Simulation summary

Compound & Symmetry & System & Theory & Remark & Result \\
\hline
alpha-zirconium phosphate (Zr(HPO4)2·H2O) & - & Vac(H) defect, 4e Wyckoff site, (x, y, z) = (0.31, 0.72, 0.83) & r2SCAN+rVV10 with HSE06 band edges & further charges may be stable; The perfect crystal gains by a distortion that a defect or a carrier set off in another calculation, so it is probably unstable at 0 K, and these numbers are for the undistorted form & zero phonon line (electron capture at charge 0) 4.17 eV; relaxation energy (electron capture at charge 0) 2.24 eV; mean phonon energy (electron capture at charge 0) 127 meV; lower bound on the Huang Rhys factor (electron capture at charge 0) 17.6; classical barrier to nonradiative capture (electron capture at charge 0) 0.42 eV; emission peak if radiative (electron capture at charge 0) 1.93 eV \\
LiZnCl3 & No. 36 & - & r2SCAN+rVV10 & - & calculated least direct gap 4.94 eV \\
monoclinic HfO2 & - & Zr(Hf)-Vac(Hf) pair & r²SCAN & - & metastable transition level above valence band (-2/-3) 1.28 eV \\
GeVO4 & I41md & (100) surface, ending in O over GeVO2, from the bulk band edges & HSE & - & electron affinity 5.00 eV \\
α-Al2O3 & R-3c & Ca on Al's site next to Zn on Al's site & PBE0 & - & transition level above valence band (0/-1) 1.69 eV; transition level above valence band (-1/-2) 2.29 eV \\
Sr3Se2S & No. 71 & (103) facet, outermost layer Sr3Se2S, subsurface Sr3Se2S, from the bulk band edges & r2SCAN+rVV10 & - & ionization potential 4.78 eV \\
Sc3Te4 & C2/m & (20-1) surface, ending in Te over Sc & r2SCAN+rVV10 & - & work function 4.11 eV \\
CoRu3 & No. 187 & neutral Vac(Co) defect, in the cobalt-rich limit & r²SCAN & - & unrelaxed formation energy 2.02 eV; change of net moment -1 μB \\